CrH2 (I4/mmm) / PBEsol / magnetic moment per atom 0.0 μB/atom